Computed values

crystal & symmetry & system & theory & computed smallest direct gap [eV] \\
\hline
C6 Ge6 Si3 Sn1 & #6 & +1% (001) biaxial strain & r²SCAN0 & 1.571 \\